Computed values

According to r2SCAN meta-GGA, cubic ZrOS (300 K) has a κ_ph of 9.1 W/m-K, a lattice thermal conductivity κ_pure of isotopically pure material of 9.4 W/m-K, a κ_ph with boundary scattering for 100 nm grains of 6.0 W/m-K, a thermal diffusivity of the lattice of 4.2 mm²/s, a C_V of 2.19 MJ/(m³ K) and a heat-capacity-weighted anharmonic phonon linewidth as a percentage of frequency of 0.76.

According to r2SCAN + spin-orbit coupling, delafossite CuRhO2 (R-3m, rhombohedral) (remark: The undoped crystal's own electrons and holes change the coefficient by 10 μV/K or more up to 10¹⁹ per cm³ at 900 K, and the second set's often at heavier doping and lower temperature too. Those values, of which some even have their sign reversed, hang on the gap, and on giving electrons and holes the same relaxation time. r2SCAN usually makes a gap too narrow. HSE06 gives these bands a gap of 2.26 eV) has an undoped thermopower at 600 K with ∇T along a of -431 uV/K, an undoped thermopower at 900 K with ∇T along a of -308 uV/K, an intrinsic c-axis thermopower at 600 K of -812 uV/K and an intrinsic c-axis thermopower at 900 K of -578 uV/K.

At the r2SCAN meta-GGA level, Sr2EuSbO6 (P21/c) shows a ΔH_f of -2.74 eV/atom.

At the r2SCAN+U level, Y2TiVO6 (P2_1/c, monoclinic) (600 K) shows a lattice thermal conductivity along the a axis within a single 100 nm grain of 2.4 W/m-K, a lattice thermal conductivity κ_L of an individual 100 nm crystallite along the b axis of 2.5 W/m-K and a grain-interior phonon thermal conductivity parallel to c at 100 nm grain size of 2.2 W/m-K.

At the r2SCAN meta-GGA level, CaGeS2 (Pmc21) shows an averaged Ca self-IFC of 70 N/m, an averaged Ge self-IFC of 115 N/m and an averaged S self-IFC of 98 N/m.

According to r2SCAN + spin-orbit coupling, SrCaMgAs2 (Cmc2_1, orthorhombic) has a Seebeck coefficient at zero doping and T = 600 K of -231 uV/K and a Seebeck coefficient at zero doping and T = 900 K of -222 uV/K.

According to r2SCAN meta-GGA, Sm3GaO6 (Cmc2_1, orthorhombic) (600 K) has a lattice thermal conductivity along the a axis within a single 100 nm grain of 2.0 W/m-K, a lattice thermal conductivity κ_L of an individual 100 nm crystallite along the b axis of 1.8 W/m-K and a grain-interior phonon thermal conductivity parallel to c at 100 nm grain size of 2.5 W/m-K.

According to r2SCAN meta-GGA, Ba2AgO2F (R-3m, rhombohedral) has an average phonon frequency of the Ag atoms of 105 1/cm, an average phonon frequency of the Ba atoms of 96 1/cm, an average phonon frequency of the O atoms of 355 1/cm and an average phonon frequency of the F atoms of 154 1/cm.